{"formula": "La5NiZn4", "sg": "P4/mmm", "xc": "r²SCAN", "occupation n_3d per Zn atom": 9.9, "barycentre of the filled part of the Zn 3d band referenced to the Fermi energy [eV]": -7.19}
{"formula": "orthorhombic Ba3 O1", "sg": "Cmme", "xc": "r²SCAN+rVV10", "occupation n_5p per Ba atom": 5.9, "barycentre of the filled part of the Ba 5p band referenced to the Fermi energy [eV]": -14.40, "occupation n_2p per O atom": 5.2, "barycentre of the filled part of the O 2p band referenced to the Fermi energy [eV]": -3.76}
{"formula": "Sr2Rh4InGe3", "sg": "P-4m2", "xc": "r²SCAN", "occupation n_4d per Rh atom": 8.5, "barycentre of the filled part of the Rh 4d band referenced to the Fermi energy [eV]": -2.60, "occupation n_5s per In atom": 1.2, "barycentre of the filled part of the In 5s band referenced to the Fermi energy [eV]": -6.00, "occupation n_5p per In atom": 2.0, "barycentre of the filled part of the In 5p band referenced to the Fermi energy [eV]": -3.43}
{"formula": "rhombohedral Ba1 Pd9 Sc2", "sg": "R-3m", "xc": "r²SCAN", "occupation n_5p per Ba atom": 5.9, "barycentre of the filled part of the Ba 5p band referenced to the Fermi energy [eV]": -12.95, "occupation n_3d per Sc atom": 1.6, "barycentre of the filled part of the Sc 3d band referenced to the Fermi energy [eV]": -2.51, "occupation n_4d per Pd atom": 9.4, "barycentre of the filled part of the Pd 4d band referenced to the Fermi energy [eV]": -2.78}
{"formula": "C8H14CoO12", "sg": "P-1", "xc": "r²SCAN+U+rVV10", "occupation n_2p per O atom": 4.8, "mean energy of the filled oxygen 2p states measured from the valence band edge [eV]": -4.25}
{"formula": "triclinic Al3 F1 H2 Li3 O14 P3", "sg": "P1", "xc": "r²SCAN", "occupation n_2p per O atom": 5.1, "mean energy of the filled oxygen 2p states measured from the valence band edge [eV]": -2.91, "occupation n_2p per F atom": 5.7, "mean energy of the filled fluorine 2p states measured from the valence band edge [eV]": -4.27}
{"formula": "orthorhombic O7 Ra1 Si2 Zn2", "sg": "Cmcm", "xc": "r²SCAN", "occupation n_3d per Zn atom": 9.9, "mean energy of the filled zinc 3d states measured from the valence band edge [eV]": -3.97, "occupation n_3p per Si atom": 0.9, "mean energy of the filled silicon 3p states measured from the valence band edge [eV]": -4.19, "occupation n_2p per O atom": 5.3, "mean energy of the filled oxygen 2p states measured from the valence band edge [eV]": -2.70}
{"formula": "orthorhombic Mn1 Pt2 Sc1", "sg": "Pmmm", "xc": "r²SCAN", "occupation n_3d per Sc atom": 1.9, "barycentre of the filled part of the Sc 3d band referenced to the Fermi energy [eV]": -3.08, "occupation n_3d per Mn atom": 5.4, "barycentre of the filled part of the Mn 3d band referenced to the Fermi energy [eV]": -3.58, "occupation n_5d per Pt atom": 9.1, "barycentre of the filled part of the Pt 5d band referenced to the Fermi energy [eV]": -3.76}
{"formula": "Ga2(TeO3)3·3H2O", "sg": "R3c", "xc": "r²SCAN", "occupation n_5s per Te atom": 1.4, "mean energy of the filled tellurium 5s states measured from the valence band edge [eV]": -7.72, "occupation n_5p per Te atom": 1.9, "mean energy of the filled tellurium 5p states measured from the valence band edge [eV]": -3.63, "occupation n_2p per O atom": 5.0, "mean energy of the filled oxygen 2p states measured from the valence band edge [eV]": -2.70}
{"formula": "orthorhombic Bi1 Cu1 S3", "sg": "Pnma", "xc": "r²SCAN", "occupation n_6s per Bi atom": 2.0, "mean energy of the filled bismuth 6s states measured from the valence band edge [eV]": -11.38, "occupation n_6p per Bi atom": 2.2, "occupation n_3d per Cu atom": 9.7, "mean energy of the filled copper 3d states measured from the valence band edge [eV]": -2.47, "occupation n_3p per S atom": 4.6}
{"formula": "trigonal Cr1 In1 O6 W1", "sg": "P-31c", "xc": "r²SCAN+U", "occupation n_5s per In atom": 0.5, "mean energy of the filled indium 5s states measured from the valence band edge [eV]": -6.11, "occupation n_5p per In atom": 0.7, "mean energy of the filled indium 5p states measured from the valence band edge [eV]": -4.71, "occupation n_3d per Cr atom": 4.1, "mean energy of the filled chromium 3d states measured from the valence band edge [eV]": -2.10}
{"formula": "tetragonal Co2 Fe1 Zn1", "sg": "P4/mmm", "xc": "r²SCAN", "occupation n_3d per Fe atom": 6.7, "barycentre of the filled part of the Fe 3d band referenced to the Fermi energy [eV]": -3.25, "occupation n_3d per Co atom": 7.9, "barycentre of the filled part of the Co 3d band referenced to the Fermi energy [eV]": -2.56, "occupation n_3d per Zn atom": 9.9, "barycentre of the filled part of the Zn 3d band referenced to the Fermi energy [eV]": -7.58}
{"formula": "C13H21NO3", "sg": "P21", "xc": "r²SCAN+rVV10", "occupation n_2p per C atom": 2.8, "mean energy of the filled carbon 2p states measured from the valence band edge [eV]": -4.89, "occupation n_1s per H atom": 0.7, "mean energy of the filled hydrogen 1s states measured from the valence band edge [eV]": -4.89, "occupation n_2p per O atom": 4.5, "mean energy of the filled oxygen 2p states measured from the valence band edge [eV]": -3.80}
{"formula": "trigonal Br6 Ca1 La1 Tl1", "sg": "P-31c", "xc": "r²SCAN+rVV10", "occupation n_4p per Br atom": 5.5, "mean energy of the filled bromine 4p states measured from the valence band edge [eV]": -1.69}
{"formula": "trigonal Al2 Ge2 Sr1", "sg": "P-3m1", "xc": "r²SCAN", "occupation n_3p per Al atom": 1.9, "barycentre of the filled part of the Al 3p band referenced to the Fermi energy [eV]": -4.59, "occupation n_4s per Ge atom": 1.4, "barycentre of the filled part of the Ge 4s band referenced to the Fermi energy [eV]": -8.70, "occupation n_4p per Ge atom": 3.5, "barycentre of the filled part of the Ge 4p band referenced to the Fermi energy [eV]": -2.76}
{"formula": "monoclinic ordered In0.125Al0.875N", "sg": "Cm", "xc": "r²SCAN", "occupation n_2p per N atom": 4.5, "mean energy of the filled nitrogen 2p states measured from the valence band edge [eV]": -2.35}
{"formula": "orthorhombic B3 Ba3 Cl1 O9 Pb2", "sg": "C2221", "xc": "r²SCAN", "occupation n_2p per B atom": 1.1, "mean energy of the filled boron 2p states measured from the valence band edge [eV]": -4.44, "occupation n_2p per O atom": 5.1, "mean energy of the filled oxygen 2p states measured from the valence band edge [eV]": -2.89, "occupation n_3p per Cl atom": 5.6, "mean energy of the filled chlorine 3p states measured from the valence band edge [eV]": -2.45}
{"formula": "Zr3Au2", "sg": "P4/mmm", "xc": "r²SCAN", "occupation n_4d per Zr atom": 3.1, "barycentre of the filled part of the Zr 4d band referenced to the Fermi energy [eV]": -1.79, "occupation n_5d per Au atom": 9.5, "barycentre of the filled part of the Au 5d band referenced to the Fermi energy [eV]": -5.18}
{"formula": "orthorhombic Ba1 Bi3 Pt1", "sg": "Pmn21", "xc": "r²SCAN+rVV10", "occupation n_5p per Ba atom": 6.0, "barycentre of the filled part of the Ba 5p band referenced to the Fermi energy [eV]": -14.08, "occupation n_5d per Pt atom": 9.1, "barycentre of the filled part of the Pt 5d band referenced to the Fermi energy [eV]": -3.48, "occupation n_6s per Bi atom": 1.9, "barycentre of the filled part of the Bi 6s band referenced to the Fermi energy [eV]": -11.10}
{"formula": "tetragonal Co1 Mn1 Sb1", "sg": "P4/nmm", "xc": "r²SCAN", "occupation n_5p per Sb atom": 3.8, "barycentre of the filled part of the Sb 5p band referenced to the Fermi energy [eV]": -3.96}
{"formula": "Ca3AuZn3", "sg": "C2/m", "xc": "r²SCAN", "occupation n_5d per Au atom": 9.8, "barycentre of the filled part of the Au 5d band referenced to the Fermi energy [eV]": -4.89, "occupation n_3d per Zn atom": 10, "barycentre of the filled part of the Zn 3d band referenced to the Fermi energy [eV]": -7.41}
{"formula": "tetragonal Bi2 La4 Sb1", "sg": "I-42d", "xc": "r²SCAN+rVV10", "occupation n_6p per Bi atom": 3.6, "barycentre of the filled part of the Bi 6p band referenced to the Fermi energy [eV]": -2.48, "occupation n_5s per Sb atom": 1.5, "barycentre of the filled part of the Sb 5s band referenced to the Fermi energy [eV]": -9.35, "occupation n_5p per Sb atom": 3.6, "barycentre of the filled part of the Sb 5p band referenced to the Fermi energy [eV]": -2.62}
{"formula": "Ca2Sc3Sb4", "sg": "P21/c", "xc": "r²SCAN+rVV10", "occupation n_3d per Sc atom": 1.9, "barycentre of the filled part of the Sc 3d band referenced to the Fermi energy [eV]": -2.37, "occupation n_5s per Sb atom": 1.7, "barycentre of the filled part of the Sb 5s band referenced to the Fermi energy [eV]": -9.88, "occupation n_5p per Sb atom": 4.3, "barycentre of the filled part of the Sb 5p band referenced to the Fermi energy [eV]": -3.07}
{"formula": "hexagonal Ca1 In1 Mg1", "sg": "P63/mmc", "xc": "r²SCAN", "occupation n_5s per In atom": 1.6, "barycentre of the filled part of the In 5s band referenced to the Fermi energy [eV]": -5.49, "occupation n_5p per In atom": 3.6, "barycentre of the filled part of the In 5p band referenced to the Fermi energy [eV]": -1.57}